DFT results

- monoclinic hafnium oxide (No. 14), Mo interstitial, total magnetic moment 0 μB for q = 0 and 1 μB for q = -1, metastable configuration at q = 0: r²SCAN (remark: a lower electronic state was found; the host also self-traps holes; such values missed their lab check) emission FWHM at 0 K for hole capture in charge state -1 0.39 eV
- α-quartz silica, Ir interstitial, total magnetic moment 2 μB for q = +1 and 1 μB for q = 0, metastable configuration at q = +1: r²SCAN (remark: such values missed their lab check) full width at half maximum of the emission band at 0 K for electron capture at charge +1 0.50 eV, emission FWHM at 0 K for hole capture in charge state 0 0.52 eV
- m-zirconia, substitutional Li on the Zr site, M_tot = 1 μ_B at q = 0, M_tot = 0 μ_B at q = -1: DD-r²SCAN (remark: such values missed their lab check) full width at half maximum of the emission band at 0 K for electron capture at charge 0 0.61 eV
- hexagonal gallium nitride, Mo interstitial, M_tot = 3 μ_B at q = +3, M_tot = 2 μ_B at q = +2: HSE (remark: such values missed their lab check) full width at half maximum of the emission band at 0 K for electron capture at charge +3 0.39 eV, emission FWHM at 0 K for hole capture in charge state +2 0.40 eV
- β-Si3N4 (P63/m), P on Si's site next to interstitial H, net spin 0 μB at charge 0 and 1 μB at charge -1: DD-r²SCAN (remark: it has rearranged away from the named sites; one charge is never the lowest (negative U); such values missed their lab check) emission FWHM at 0 K for hole capture in charge state -1 0.63 eV
- diamond cubic silicon, Rh at a substitutional site, M_tot = 0 μ_B at q = +1, M_tot = 1 μ_B at q = 0: r²SCAN (remark: such values missed their lab check) emission FWHM at 0 K for hole capture in charge state 0 0.11 eV
- β-gallium oxide, Ga vacancy, gallium site having 4 oxygen neighbours, mean distance 1.84 Å, excess of spin-up over spin-down worth 2 μB at charge -1 and 1 μB at charge -2, charge -2 relaxed to a metastable form: HISS (remark: one charge is never the lowest (negative U); the host also self-traps holes; such values missed their lab check) emission FWHM at 0 K for hole capture in charge state -2 0.59 eV
- 4H-silicon carbide, Ti–vacancy defect pair (Ti_{Si}–V_{C}), at the h site of C and the k site of Si, spin moment 0 μB in charge state +2 and 1 μB in charge state +1: HISS (remark: such values missed their lab check) full width at half maximum of the emission band at 0 K for electron capture at charge +2 0.37 eV, emission FWHM at 0 K for hole capture in charge state +1 0.38 eV
- α-alumina (No. 167), substitutional Ir on the Al site, M_tot = 2 μ_B at q = +2, M_tot = 1 μ_B at q = +1: HISS (remark: such values missed their lab check) full width at half maximum of the emission band at 0 K for electron capture at charge +2 0.73 eV